* NiRuRhIr (R3m): r²SCAN EFG tensor eigenvalue V$_{zz}$ for Ni 1.14 ×10²¹ V/m², electric field gradient asymmetry η at the nickel nucleus 0.00, magnitude of C$_{Q}$(Ni) 4.45 MHz, Ni NQR frequency ν$_{NQR}$ (highest line) 2.23 MHz
* HgZrTeO$_{6}$ (P$\bar{3}$1c): r²SCAN EFG tensor eigenvalue V$_{zz}$ for Zr 10.2 ×10²¹ V/m², electric field gradient asymmetry η at the zirconium nucleus 0.00, magnitude of C$_{Q}$(Zr) 43.3 MHz, Zr NQR frequency ν$_{NQR}$ (highest line) 13.0 MHz, EFG tensor eigenvalue V$_{zz}$ for Te 2.37 ×10²¹ V/m², electric field gradient asymmetry η at the tellurium nucleus 0.00